First-principles data

HfZrS2Se2 (P-3m1), +3% uniaxial strain along [1-100], other dimensions held / MACE-MPA-0+D3(BJ) (machine-learned potential) (remark: without LO-TO splitting) / top optical phonon: 303 cm-1
NbTa2 (P-3m1, no. 164) / DFT-PBEsol / density: 13.86 g/cm³ / mean distance to the nearest neighbour: 2.906 Å / lattice constant a: 2.906 Å / lattice constant c: 7.447 Å / mean distance from the Ta site to its 12 nearest neighbours: 2.950 Å
Ba5Ni4CO13 (Pm, no. 6) / DFT-r2SCAN / calculated gap between filled and empty bands at the mesh's k-points, which can be wider than the band gap (0 if under 0.1 eV): 0.00 eV
CeO (Fm-3m), -1.5% biaxial strain in the (111) plane / DFT-PBEsol / volume: 14.6 Å³/atom